Computed values

| crystal | case | theory | vacuum work function [eV] | experimental value |
|---|---|---|---|---|
| WC-type NbN(11-20) | t_film = 7.3 Å | r2SCAN | 4.14 | NbN (phase not stated): work function = 3.92 eV |